Simulation summary

r²SCAN gives Al7Ga4La3 [C2/m] a reflectivity at 450 nm of 63 %, a reflectivity at 550 nm of 62 %, a reflectivity at 633 nm of 64 % and a reflectivity at 650 nm of 64 %.

r2SCAN+rVV10 predicts that ordered CdTe0.8S0.2 [R3m] has a density of states effective mass for electrons of 0.12 m_e, an effective density of states in the conduction band at 300 K of 1e+18 per cm³, an E_CB2 − E_CB1 of 1.19 eV, an effective mass of a hole (m*h) of 0.74 m_e, a density of states effective mass of holes of 1.4 m_e and a VB effective density of states at 300 K of 4.3e+19 per cm³.

r2SCAN+rVV10 gives AuBaLaSTe2 [Cmcm] a ρ_calc of 6.94 g/cm^3.

r²SCAN gives CrNi2Pt [P4/mmm] a CIE 1976 lightness of 87, a CIELAB red-green coordinate a* of -3, a b* value of 2 and a CIELAB chroma of 4.

r2SCAN+rVV10 shifted to the HSE06 gap predicts that Au2BrCl3Rb6 [C2/m] has a refractive index (589 nm, 35° from c) of 1.82, a real part of the refractive index at 589 nm with the electric field 49° off the a axis of 1.85 and an index of refraction along b at a wavelength of 589 nm of 1.86.

r2SCAN+rVV10 shifted to the HSE06 gap predicts that CsHgPuS3 [Cmcm] has a na(589 nm) of 2.55, an index of refraction along b at a wavelength of 589 nm of 2.25 and a refractive index nc at 589 nm of 2.63.

r²SCAN predicts that AmCsO8S2 [P-3] has a density of states effective mass for electrons of 17 m_e, an effective density of states in the conduction band at 300 K of 1.8e+21 per cm³, an energy offset of the next same-spin conduction band of 2.60 eV, an effective mass of a hole (m*h) of 37 m_e, a density of states effective mass of holes of 20 m_e and a VB effective density of states at 300 K of 2.2e+21 per cm³.

r2SCAN+rVV10 predicts that C26H18N4 [P-1] has an energy spacing of the two uppermost valence bands of 0.80 eV.

r²SCAN gives LaCo2GaN [Cmcm] a principal component of the electric field gradient at the nitrogen site of 0.67 ×10²¹ V/m², a N-site field-gradient asymmetry parameter of 0.78, a N quadrupolar coupling magnitude of 0.331 MHz and a highest zero-field quadrupole resonance frequency of the N nuclei of 0.313 MHz.

r²SCAN gives Nb2Ru5Si [Pbam] an unscreened free-carrier plasma energy ħω_p of 3.50 eV, a minimum Drude plasma frequency over polarization directions of 2.84 eV, a lowest bulk plasmon energy of 17.62 eV, a solar absorptance αs (opaque) of 41 %, a visible light transmittance of a 10 nm film of 12 % and an energy width ΔE of the hyperbolic window of 0.00 eV.

r²SCAN gives 119Sn Mössbauer spectroscopy of ErIrSn [P-62m] a tin isomer shift referenced to SnO2 or CaSnO3 of 1.60 mm/s, a ΔEQ(Sn) of -0.41 mm/s, a principal component of the electric field gradient at the tin site of 4.30 ×10²¹ V/m² and a Sn-site field-gradient asymmetry parameter of 0.95.

r2SCAN+rVV10 predicts that LaS4Tl2Y [P2/m] has a shortest Y–S bond length of 2.76 Å, a shortest La–S bond length of 2.87 Å and a shortest Tl–S bond length of 3.19 Å.

r²SCAN predicts that CoFeGaRh [F-43m] has a bulk elastic modulus of 205 GPa.

r2SCAN+rVV10 shifted to the HSE06 gap predicts that Cl3InNa [R3] has a static refractive index n(0) of 1.83, a high-frequency dielectric constant ε∞ of 3.33, an index of refraction at 589 nm of 1.89, a double refraction at long wavelengths of 0.005, a 589 nm birefringence of 0.001 and a constringence of 17.

r2SCAN+rVV10 shifted to the HSE06 gap predicts that HgAl2Br8 [C2/m] has an index of refraction along b at a wavelength of 589 nm of 1.91, a real part of the refractive index at 589 nm with the electric field 39° off the a axis of 1.97 and a refractive index (589 nm, 36° from c) of 1.99.

r²SCAN gives YZrIn6 [P4/mmm] a bulk elastic modulus of 70 GPa.

r2SCAN shifted to the HSE06 gap predicts that AsCdO5Sc [C2/c] has a direct absorption onset at α = 1 μm⁻¹ of 3.97 eV, a calculated onset energy in excess of the band gap Eg of 0.17 eV, a direct absorption onset at α = 10 μm⁻¹ of 5.73 eV, an α at 589 nm (direct transitions only) of 0.00 per μm and a η_max of an ideal 0.5 μm thick solar cell (direct transitions only) of 0.1 %.

r2SCAN+rVV10 gives Ag2Br7Cs3 [I4/mmm] an average partial charge on cesium by Bader partitioning of 0.85 e, an average partial charge on silver by Bader partitioning of 0.65 e and an average partial charge on bromine by Bader partitioning of -0.55 e.

r²SCAN gives CrLiO4Rb [P63] a Li quadrupolar coupling magnitude of 0.031 MHz, a highest zero-field quadrupole resonance frequency of the Li nuclei of 0.016 MHz, a principal component of the electric field gradient at the chromium site of 0.56 ×10²¹ V/m², a Cr-site field-gradient asymmetry parameter of 0.00, a Cr quadrupolar coupling magnitude of 2.04 MHz and a highest zero-field quadrupole resonance frequency of the Cr nuclei of 1.02 MHz.

r²SCAN gives Cu2Ga8Pd [C2/m] a V/N of 16.2 A^3/atom.

r2SCAN+rVV10 predicts that AgCl6Na2Sc [R3] has an average electron effective mass of 2.50 m_e.

r²SCAN gives AuKNa2O2 [Pnnm] a stiffness matrix element C11 of 60.8 GPa, a stiffness matrix element C12 of 28.0 GPa, a stiffness matrix element C13 of 29.6 GPa, a stiffness matrix element C22 of 38.7 GPa, a stiffness matrix element C23 of 28.9 GPa and a stiffness matrix element C33 of 71.6 GPa.

r²SCAN predicts that AgBSe2 [Pna21] has an E_form of -0.11 eV/atom.

r²SCAN gives FeCo3Pt [P21/m] a net spin moment of 1.78 μB/atom.

r²SCAN gives TiCoRhSn [F-43m] a bulk elastic modulus of 181 GPa.

r2SCAN+U gives Ba2FeInO5 [Cmc21] a principal component of the electric field gradient at the iron site of 6.80 ×10²¹ V/m², a Fe-site field-gradient asymmetry parameter of 0.24, a principal component of the electric field gradient at the indium site of 7.81 ×10²¹ V/m², an In-site field-gradient asymmetry parameter of 0.01, an In quadrupolar coupling magnitude of 146 MHz and a highest zero-field quadrupole resonance frequency of the In nuclei of 24.3 MHz.

r2SCAN+rVV10 gives C12H30Cl2N2NiO6 [P-1] a principal component of the electric field gradient at the nitrogen site of -8.45 ×10²¹ V/m², a N-site field-gradient asymmetry parameter of 0.02, a N quadrupolar coupling magnitude of 4.18 MHz, a highest zero-field quadrupole resonance frequency of the N nuclei of 3.15 MHz, a principal component of the electric field gradient at the nickel site of -5.49 ×10²¹ V/m² and a Ni-site field-gradient asymmetry parameter of 0.44.

r2SCAN+rVV10 gives GeS4Tl2Zn [I-42m] an E_form of -0.59 eV/atom.

r²SCAN gives HfTiAs2 [P-3m1] a shortest Ti–As bond length of 2.55 Å and a shortest Hf–As bond length of 2.65 Å.

r²SCAN gives Pd8Si [I4/mmm] a C_abs/V of a small sphere in water (400–700 nm) of 18 μm²/μm³ and a C_abs/V of a small sphere in water (700–1350 nm) of 3.6 μm²/μm³.

r²SCAN gives Mg4PdZn [I422] an average partial charge on magnesium by Bader partitioning of 1.27 e, an average partial charge on palladium by Bader partitioning of -3.03 e and an average partial charge on zinc by Bader partitioning of -2.04 e.

r2SCAN + spin-orbit coupling predicts that H2O5Si2 [C2] has a valence-band spin splitting of 0.00 meV and an energy separation of the spin-split conduction bands of 0.00 meV.